Simulation summary

Co3Al2 (P4/mmm), +1.5% biaxial strain in the (001) plane by LDA → net magnetization 0.37 μB per atom
NiCo3Ag3Cu (P-4m2) by LAK → net magnetization 0.77 μB per atom
PtTbP (#216) by PBEsol+U+SOC → net magnetization 1.98 μB per atom
BiMnKCl6 (#149), AFM, alternating (0001) planes by BEEF-vdW → net magnetization 0.00 μB per atom
CuNi3Co4 (#10) by SCAN+rVV10 → net magnetization 1.18 μB per atom
Au2Co7 (#162), lattice parameters set to Pd7Au2 values by GGA-PBEsol → net magnetization 1.42 μB per atom
Pt2Co3 (#164) by AM05 → net magnetization 1.08 μB per atom
NbCrBa2O6 (#225) by GGA-PBEsol (remark: not the ground state) → net magnetization 0.30 μB per atom
Pt2Sn2VS10 (#164), lattice parameters set to VSn2Pt2Se10 values by rev-vdW-DF2 → net magnetization 0.07 μB per atom
MnAg2SiS4 (#121), up-up-down magnetic order by B3LYP → net magnetization 0.21 μB per atom
PuAl3 (R-3m) by BEEF-vdW (remark: not the ground state) → net magnetization 1.37 μB per atom
VHfBr6 (#162), up-up-down magnetic order by LDA → net magnetization 0.12 μB per atom
VIr (Pm-3m) by LDA → net magnetization 0.48 μB per atom
HfVPt2Se8 (P2/m), spins ferromagnetic by rVV10 → net magnetization 0.10 μB per atom
Pd12MnHf3 (#123) by LDA → net magnetization 0.27 μB per atom
IrCdF6 (#148) by r2SCAN+D3(BJ) → net magnetization 0.12 μB per atom
antiperovskite Co4N by WC → net magnetization 1.24 μB per atom
Pd2Co (#71), +1.5% isotropic strain within the (001) plane by r²SCAN → net magnetization 0.91 μB per atom
GaFeO4 (#14), lattice parameters set to RuGaO4 values by HSE → net magnetization 0.51 μB per atom
Al5CoPt4 (#123), lattice parameters set to Rh4CoAl5 values by r2SCAN+rVV10 → net magnetization 0.08 μB per atom
AlNiLa2O6 (#148), AFM, alternating (10-11) planes by HISS → net magnetization 0.00 μB per atom
Fe15Pt (#221) by r²SCAN → net magnetization 2.47 μB per atom
Fe2Pd3Ni3 (Pm), +1.5% biaxial strain in the (001) plane, other dimensions held by LAK → net magnetization 1.18 μB per atom
Cd2V3O8 (C2/m) by TPSS → net magnetization 0.23 μB per atom